DFT results

Crystal, Space group, Case, Theory, Calculated smallest direct gap [eV]
molybdenum tin sulfide (MoSnS4), "I-4, No. 82", -, HSE, 0.363
SnSi3, Pmmn, -4.5% uniaxial strain along [010], HSE, 0.758
magnesium tin fluoride (MgSnF6), "Fm-3m, No. 225", -, r²SCAN0, 8.967
potassium copper telluride (KCuTe), "P63/mmc, No. 194", -, LDA, 0.738